RPBE gives Si at the Σ9 (221)[1-10] symmetric tilt grain boundary in fcc Cu (areal solute density 1.3 atoms/nm²) (remark: the same calculation in r2SCAN missed its lab check) an energy change on moving the solute from its most stable bulk Cu site to the most stable segregation site (negative if bound) of -0.20 eV.